Ge(110) surface with its remaining dangling bonds terminated by H, reaction GeH3* + H* → GeH2* + H2(g) (elimination from an adsorbed fragment; the group's H leaves with the other site's H) at two bonded surface atoms (Ge-GeH3 and Ge-H), 1.36 nm² cell / HSE06-D3(BJ)//r²SCAN+rVV10 with a ωB97M-V cluster correction (remark: not checked against measurements; other bonds change too) / reaction energy to the separated products 1.90 eV / reaction energy to the adsorbed products, before desorption 1.84 eV / energy cost of desorbing the gaseous product from the surface 0.07 eV
inward diffusion of B at the Cu(110) surface, 1.8 B atoms/nm², from its most stable site up to 2.15 Å deep to that 2.15 to 4.3 Å deep / BEEF-vdW + harmonic transition-state theory on rescaled rev-vdW-DF2 geometries and vibrations (remark: not checked against measurements; a host atom moved far off its site) / log10 of the rate coefficient in 1/s at 200 °C 4.0 / log10 of the rate coefficient in 1/s at 300 °C 5.5 / log10 of the rate coefficient in 1/s at 400 °C 6.6